{"formula": "B4P2AsSb", "sg": "P-4m2", "xc": "rev-vdW-DF2", "remark": "without LO-TO splitting", "highest zone-center phonon frequency [cm⁻¹]": 729}